TiNbC (space group P3m1), superlattice, 3/3 stacking
functional: r2SCAN+SOC
DOS near E<sub>F</sub> (about ±0.4 eV): 0.686 states/eV per atom

Sc<sub>4</sub>AuCuAgCd (space group R-3m), superlattice, 2/2 stacking
functional: PBEsol
DOS near E<sub>F</sub> (about ±0.4 eV): 0.924 states/eV per atom